Computed values

Formula & Symmetry & Method & E$_{f}$ [eV/atom] \\
\hline
CuGe$_{2}$As$_{3}$ & Imm2, no. 44 & r²SCAN & -0.07 \\